We ran GGA-PBEsol on a substitutional Cl impurity at the O site (Cl_O) (5-fold site) in 6H-Ba₃SrTa₂O₉ (site fraction 1/18) and found that its total spin moment per cell is 1 μB and its largest atomic spin magnetic moment is 0.164 μB.
When the (100) facet of orthorhombic Co1 Ru1 Si2 Ti2 (space group Pmn2₁) (slab thickness = 7.6 Å) is calculated with HSEsol (remark: doubtful: it includes the strain energy of another functional's geometry), the surface energy is 2.9 J/m2.
We ran HSE on Cd substituting for Mg (12-fold site) in Mg8YAg4 (space group C2/m) (1 in 16) and found that its density of states N(E) averaged over approximately EF ± 0.4 eV is 0.413 states/eV per atom.
When trigonal Mg1 Sb2 Zr1 (space group P3̄m1) is calculated with v2-sregTM, the density of states N(E) averaged over approximately EF ± 0.4 eV is 0.343 states/eV per atom.
When S substituting for Se (site 2 of 2) in Pb2SeTe (space group P2/m) (1 in 6) is calculated with HSE, the substitution energy E_sub is 0.2 eV.
When a neutral vacant Ag site (Va_Ag) in hexagonal Ag1 Si1 Sr1 (space group P6₃/mmc) (24-atom supercell) is calculated with r²SCAN, the average outward movement of the atoms coordinating the defect site is 0.155 Å and the maximum host-atom displacement Δr_max is 0.155 Å.
We ran GGA-PBEsol on a neutral vacant Nb site (Va_Nb) in double perovskite Ca₂AlNbO₆ (40-atom cell, μi = μi(pure element)) and found that its E_f is 17.2 eV.
When a neutral S-on-P antisite defect (S_P) in monoclinic K1 Na2 O3 P1 S1 (space group Cm) (32-atom supercell) is calculated with GGA-PBEsol, the total spin moment per cell is 1 μB and the largest atomic spin magnetic moment is 0.413 μB.
We ran TPSS on trigonal Si1 W2 (space group P3̄1m) and found that its calculated Eg is 0.0 eV.
When a neutral vacant Al site (Va_Al) (next to 8 Al, 2 Rh and 2 Ti) in orthorhombic Al8 Rh2 Ti1 (space group Immm) (33-atom supercell) is calculated with r2SCAN+SOC, the density of states N(E) averaged over approximately EF ± 0.4 eV is 0.409 states/eV per atom.
We ran HSE on the (110) surface of Zr6C5 (space group C2/m) (9.5 Å film) (remark: doubtful: it includes the strain energy of another functional's geometry) and found that its surface energy is 2.6 J/m2.
We ran SevenNet-0 (machine-learned potential) on AgCuTl2Cl6 (space group I4/mmm) and found that its formation energy is -0.8 eV atom⁻¹.
We ran optPBE-vdW on the (110) facet of tetragonal Ir1 O4 Ru1 (space group I4₁md) (slab thickness = 4.5 Å) and found that its density of states N(E) averaged over approximately EF ± 0.2 eV is 0.877 states/eV per atom.
We ran optB88-vdW on a neutral vacant Sn site (Va_Sn) (next to 4 Ge) in monoclinic Ge3 Si5 Sn2 (space group Cm) (30-atom cell, μi = μi(pure element)) (remark: doubtful: it includes the strain energy of another functional's geometry) and found that its E_f is 1.6 eV.
When the (100) facet of orthorhombic Ga1 Mg1 Ru1 (space group Amm2) (slab thickness = 6.3 Å) is calculated with HSE, the density of states N(E) averaged over approximately EF ± 0.2 eV is 0.503 states/eV per atom.
We ran GGA-PBEsol on a substitutional Si impurity at the As site (Si_As) in tetragonal As1 Ge2 La4 (space group I4̄2d) (site fraction 1/4) and found that its density of states N(E) averaged over approximately EF ± 0.4 eV is 0.682 states/eV per atom.
We ran r2SCAN+D3(BJ) on a neutral C vacancy (next to 3 Nb and 3 Ti) in Ti3Nb2Al2C3 (space group R-3m) (40-atom cell, from the pure elements) and found that its E_f is 2.4 eV.
When monoclinic Co1 Pd1 Sb4 (space group P2₁/c) is calculated with DFT-LDA (remark: doubtful: it includes the strain energy of another functional's geometry), the formation energy is -0.2 eV atom⁻¹.
When a substitutional Bi impurity at the Po site (Bi_Po) in tetragonal Br4 Cl2 Cs2 Po1 (space group I4/mmm) (site fraction 1/4) is calculated with r²SCAN, the total spin moment per cell is 1 μB and the largest atomic spin magnetic moment is 0.133 μB.
We ran BLYP on the (11-20) surface of Cd5S2Se3 (space group R3m) (8.5 Å film) and found that its electron affinity is 4.2 eV.
We ran r²SCAN on Sn substituting for Ga (next to 3 Cu and 3 Ni) in Zr2Ni3CuGa2 (space group P3m1) (1 in 8) and found that its density of states N(E) averaged over approximately EF ± 0.4 eV is 0.517 states/eV per atom.
When tetragonal Ag8 Ga1 Mg8 Zn15 (space group I4̄m2) is calculated with r²SCAN, the density of states N(E) averaged over approximately EF ± 0.4 eV is 0.262 states/eV per atom.
We ran GGA-PBEsol on a substitutional Cu impurity at the Ag site (Cu_Ag) in hexagonal Ag1 C3 Ti4 (space group P6₃/mmc) (16.7% Cu-doped) and found that its density of states N(E) averaged over approximately EF ± 0.4 eV is 0.466 states/eV per atom.
We ran r2SCAN+D3(BJ) on a neutral In interstitial (Inᵢ) in rhombohedral Al3 As3 In1 Sb1 (space group R3m) (32-atom cell, μi = μi(pure element)) and found that its E_f is 3.2 eV.
When the (100) facet of monoclinic Ge1 Hg1 Se1 (space group P2₁/m) (slab thickness = 3.9 Å) is calculated with r²SCAN (remark: doubtful: this method may have relaxed the cell to another structure than the given one), the VBM depth below vacuum is 5.2 eV.
When HfPd4Al3 (space group R-3m) is calculated with GGA-PBEsol, the average volume per atom is 15 Å³ per atom.
We ran BEEF-vdW on the (112̄0) facet of rhombohedral Al4 Pt1 Ru1 (space group R3̄m) (slab thickness = 4.1 Å) and found that its work function Φ is 4.5 eV.
We ran GGA-PBEsol on tetragonal Hf1 N5 Y4 (space group I4/m) and found that its bulk modulus K is 191 GPa.
We ran WC on a substitutional W impurity at the Al site (W_Al) in cubic manganese aluminum (MnAl) (space group Pm3̄m) (25% W-doped) and found that its density of states N(E) averaged over approximately EF ± 0.4 eV is 0.800 states/eV per atom, its spin polarization near the Fermi level is -77.48 %, its total spin moment per cell is 4.993 μB and its largest atomic spin magnetic moment is 1.295 μB.
We ran rVV10 on a substitutional W impurity at the Nb site (W_Nb) in monoclinic Nb2 Pd1 S6 (space group C2/m) (site fraction 1/6) and found that its substitution energy E_sub is 1.6 eV.
We ran r²SCAN on the (101̄0) facet of rhombohedral Au4 Ga1 Sc2 Zn1 (space group R3̄m) (slab thickness = 6.6 Å) and found that its nearest-neighbor distance averaged over all atoms is 2.682 Å, its slab thickness between the outermost nuclei is 5.569 Å and its shortest interatomic contact is 2.595 Å.
We ran DFT-LDA on Pb substituting for Mg in MgMnP (space group P4/nmm) (1 in 8) and found that its density of states N(E) averaged over approximately EF ± 0.4 eV is 0.741 states/eV per atom, its spin polarization near the Fermi level is 3.02 %, its total spin moment per cell is 18.45 μB and its largest atomic spin magnetic moment is 2.433 μB.